{"formula": "amorphous SiO2 with 4.1 OH per nm²", "case": "band of the bend of CH bonded to two C and Hf (mixed with the C-C stretch of CH bonded to two C and Hf; the 4th highest in wavenumber of 6 such; 2 modes per cell) at the reacting site after the step O-H* + O-Hf(C5H5)(NMe2)2* → (O)2Hf(C5H5)(NMe2)* + HNMe2 (earlier: HfCp(NMe2)3 binds at O-H and loses NMe2 as HNMe2), 1.5 nm² cell", "xc": "DFT (PBEsol)", "remark": "not checked against measurements; one small patch, and a learned potential made the glass; the product may have lower forms", "IR intensity per cell from the dynamic dipole normal to the surface [km/mol]": 35}
{"formula": "gas-phase reaction ZnF(NH2)⁻ → Zn(NH2) + F⁻", "xc": "ωB97M-V//ωB97X-D3(BJ)", "remark": "not checked against measurements", "reaction energy for dissociation at 0 K [eV]": 2.30}
{"formula": "intermediate of the gas-phase reaction MoOCl4 + Si(OSiH3)3 → MoCl4 + Si(O)(OSiH3)3", "case": "doublet, with both the old and the new bonds; second reactant: a molecular model of an E′ centre, which is a threefold Si with an unpaired electron; surface modeled: silica", "xc": "ωB97X-D3(BJ)", "r_Mo–O (bond cleaved in the reaction) [Å]": 1.76, "Mo-O Mayer bond order (bond broken by the reaction)": 1.16, "distance between the Si and O atoms that become bonded in the reaction [Å]": 1.70, "silicon-oxygen bond order from Mayer analysis for the bond that the reaction forms": 0.88}
{"formula": "initially bare NiO(100) after substitution of 5.8 O per nm², each by 2 Cl", "case": "in-plane supercell area: 1.38 nm2", "xc": "rev-vdW-DF2//r²SCAN+rVV10", "remark": "a rebuilt layer, which a real surface needn't reach", "modification-induced vacuum level shift, measured against the potential deep inside the slab [eV]": 1.37}
{"formula": "the reaction HCO* → CH* + O* on Ni-terminated δ-Ni2Si(100) (axes b < a < c)", "xc": "rev-vdW-DF2", "remark": "not checked against measurements", "energy of reaction with all species adsorbed separately [eV]": -0.14}
{"formula": "isolated neutral Ga–Ru diatomic system", "case": "CM-frame energies, classical scattering off the repulsive wall of the lowest electronic state found", "xc": "scalar-relativistic ωB97M-V", "remark": "not checked against measurements", "diffusion cross-section Q⁽¹⁾ at E = 100 eV [Å²]": 4.23, "diffusion cross-section Q⁽¹⁾ at E = 300 eV [Å²]": 2.66, "diffusion cross-section Q⁽¹⁾ at E = 1000 eV [Å²]": 1.45, "diffusion cross-section Q⁽¹⁾ at E = 3000 eV [Å²]": 0.791}
{"formula": "near-interfacial V_O defect containing 2 added H atoms, a-Al2O3 on a-InGaZnO4", "case": "0.6 Å from interface 1 on the amorphous Al2O3 side", "xc": "HISS", "remark": "one site in one model; a lower structure may be missing; the passivant doesn't stay bonded at the defect; not checked against measurements", "total energy gain from adding 2 free H atoms, with the Fermi level at the top of the valence band of amorphous InGaZnO4 [eV]": 10.97, "binding energy of 2 H relative to free atoms (positive = bound), with the Fermi level at midgap of amorphous InGaZnO4 [eV]": 7.42}
{"formula": "Si substituting for Zr in an orthorhombic Hf0.5Zr0.5O2 capacitor with TiN(111) electrodes and 5.6 additional O atoms per nm²", "case": "site with 6 O ligands inside the orthorhombic Hf0.5Zr0.5O2 layer, 3.2 Å away from the electrode's last atomic plane at interface 2, areal concentration 6.3×10¹³ per cm²", "xc": "LAK", "remark": "one site in one model; not checked against measurements", "E_form at the electrode EF (vs. Si and hcp Zr) [eV]": 2.55}
{"formula": "a-Si3N4 with 4.3 NH2/nm² and 4.3 NH/nm²", "case": "bis(cyclopentadienyl)ruthenium adsorbed, 1.16 nm² periodic slab model", "xc": "rev-vdW-DF2//r²SCAN+rVV10", "remark": "not checked against measurements; one patch of a glass that a learned potential made; the slab has a lower form", "adsorption energy for molecular (undissociated) adsorption, negative if favourable [eV]": -0.70}
{"formula": "amorphous In-Ga-Zn-O (In:Ga:Zn = 3:1:2)", "case": "Zn atom (bonded to 4 O; 3.24 Å from the defect) at interstitial H (charge +1; as a hydroxyl; nearest metals Zn at 2.3 Å, Zn at 2.5 Å, Zn at 2.5 Å, In at 2.6 Å and In at 2.7 Å)", "xc": "r2SCAN meta-GGA", "remark": "such values missed their lab check; a learned potential made the glass", "⁶⁷Zn quadrupolar coupling constant C_Q [MHz]": -15.0, "electric field gradient asymmetry parameter": 0.71}
{"formula": "amorphous In-Ga-Zn-O (In:Ga:Zn = 4:1:1)", "case": "O atom (bonded to 3 In and 1 Ga at 2.02 to 2.30 Å), defect-free quenched configuration #4", "xc": "LAK on r²SCAN geometries", "remark": "such values missed their lab check; a learned potential made the glass", "¹⁷O quadrupole coupling constant (C_Q) [MHz]": -2.04}
{"formula": "amorphous In-Ga-Zn-O (In:Ga:Zn = 5:1:3)", "case": "In atom (bonded to 5 O; 3.61 Å from the defect) at interstitial H (charge -1; as H on metal; nearest metals Zn at 1.7 Å, In at 1.9 Å, In at 2.9 Å, Zn at 3.1 Å and In at 3.5 Å)", "xc": "r2SCAN meta-GGA", "remark": "not checked against measurements; a learned potential made the glass; usually not the lowest form at this charge; includes a lasting rearrangement of the glass; without the cell's charged background, about 0.2 eV higher per unit of positive charge; with the core hole its sign may differ", "In 1s binding energy shift in the initial-state approximation, relative to the In mean in the pristine film [eV]": 0.31, "ΔEB(In 1s, initial state) with respect to the same site in the defect-free cell [eV]": 0.12}
{"formula": "amorphous InGaZnO4 (a-InGaZnO4)", "case": "O atom (bonded to 1 In, 1 Ga and 1 Zn; to 1 In, 1 Ga and 2 Zn without the defect; 2.31 Å from the defect) at interstitial H (charge -1; as a hydroxyl; nearest metals In at 2.5 Å, In at 2.5 Å, In at 2.6 Å, Zn at 2.9 Å and Ga at 3.1 Å)", "xc": "r2SCAN meta-GGA", "remark": "not checked against measurements; a learned potential made the glass; metals trap two of the electrons, and in HSE06 such forms are almost never as stable as charge +1; includes a lasting rearrangement of the glass; without the cell's charged background, about 0.2 eV higher per unit of positive charge; with the core hole its sign may differ", "O 1s binding energy shift in the initial-state approximation, relative to the O mean in the pristine film [eV]": -0.11, "ΔEB(O 1s, initial state) with respect to the same site in the defect-free cell [eV]": -0.29}
{"formula": "amorphous In-Ga-Zn-O (In:Ga:Zn = 1:3:2)", "case": "O atom (neighbours Ga at 1.89 Å (which has 3 O), Ga at 1.91 Å (4 O), Zn at 2.07 Å (4 O), In at 2.48 Å (6 O); 3.22 Å from the defect) at an O vacancy (charge +1; the missing O was bonded to 2 Ga and 1 Zn; nearest metals Ga at 1.7 Å, Zn at 2.9 Å, Ga at 3.0 Å, Ga at 3.1 Å and Ga at 3.3 Å)", "xc": "LAK on r²SCAN geometries", "remark": "not checked against measurements; a learned potential made the glass; this form is never the stable one in HSE06", "isotropic component of the ¹⁷O hyperfine tensor [MHz]": -53.0, "¹⁷O hyperfine tensor eigenvalue closest to zero [MHz]": -43.4, "¹⁷O hyperfine coupling Ayy (intermediate-magnitude principal value) [MHz]": -43.8, "¹⁷O hyperfine principal value (largest in magnitude) [MHz]": -71.9}
{"formula": "amorphous MoO3 with 4.1 OH/nm² (model of the native oxide on Mo)", "case": "reaction [C2H5O]* + MoCl5 → Cl* + [C2H5O]MoCl4 at a full inhibitor layer of ethanol (bound by EtOH + OH* → C2H5O* + H2O; 3.4 per nm²), 1.46 nm² periodic slab model", "xc": "r²SCAN+rVV10", "remark": "not checked against measurements; from a constrained structure, not a true saddle; one patch of a glass that a learned potential made; the products lie above the transition state", "ETS relative to the separated reactants [eV]": -0.87}
{"formula": "freestanding (100)-oriented rutile SnO2 (P42/mnm) film 6 cation layers thick", "case": "bare surfaces", "xc": "r²SCAN+rVV10", "remark": "not checked against measurements", "mean bond length of surface oxygen with 2 cation neighbours [Å]": 2.00, "average Bader charge of 2-fold coordinated surface O [e]": -1.16, "mean bond length of surface oxygen with 3 cation neighbours [Å]": 2.10, "average Bader charge of 3-fold coordinated surface O [e]": -1.27}